melt-quenched amorphous BiAlZnOx (Bi:Al:Zn = 63:24:13) by r²SCAN+rVV10 (remark: a learned potential made the glass) -> mean Born charge (Al) 2.84 e, mean Born charge (Bi) 3.84 e, mean Born charge (O) -2.36 e, mean Born charge (Zn) 2.19 e
amorphous Si74Al18Zr8 oxynitride with 74% N by r²SCAN+rVV10 (remark: a learned potential made the glass) -> density 3.217 g/cm³, Young's modulus 198.720 GPa, mean coordination of the cations 4.157, mean bond length 1.793 Å, formation energy -1.600 eV/atom
melt-quenched amorphous GePbAlOx (Ge:Pb:Al = 50:36:14) by r²SCAN+rVV10 (remark: a learned potential made the glass) -> harmonic heat capacity (100 K) 0.170 J/(g K), harmonic heat capacity (150 K) 0.231 J/(g K), harmonic heat capacity (200 K) 0.278 J/(g K), harmonic heat capacity (250 K) 0.314 J/(g K), harmonic heat capacity (300 K) 0.342 J/(g K), harmonic heat capacity (400 K) 0.380 J/(g K)
amorphous Al50Si50 oxynitride with 38% N by r²SCAN+rVV10 (remark: a learned potential made the glass) -> mean Born charge (Al) 2.78 e, mean Born charge (N) -2.21 e, mean Born charge (O) -1.90 e, mean Born charge (Si) 3.16 e
melt-quenched amorphous Al-Si-O-N (cation ratio Al:Si = 51:49, N/(N+O) = 0.34) by hybrid DFT (HSE06) (remark: a learned potential made the glass) -> theoretical gap with tail states 4.534 eV
amorphous Ga34In33Zn33 oxide by r²SCAN+rVV10 (remark: a learned potential made the glass; this method failed its lab check; its conductivities tend to be low) -> Allen-Feldman thermal conductivity at 300 K 0.778 W/(m K), thermal diffusivity at 300 K 0.302 mm²/s
melt-quenched amorphous HfNbOx (Hf:Nb = 66:34) by r²SCAN+rVV10 (remark: a learned potential made the glass) -> Cahill-Pohl minimum thermal conductivity at 300 K 0.87 W/(m K), Cahill-Pohl minimum thermal conductivity at high temperature 0.96 W/(m K), longitudinal speed of sound 4.70 km/s, transverse speed of sound 2.47 km/s
melt-quenched amorphous AlO (atomic ratio Al:O = 40:60), C in an interstitial position (C_{i}) by hybrid DFT (HSE06) (remark: this method missed its lab check; a learned potential made the glass) -> standard deviation over sites of the vertical level above valence band (charge -3 to -2) 0.51 eV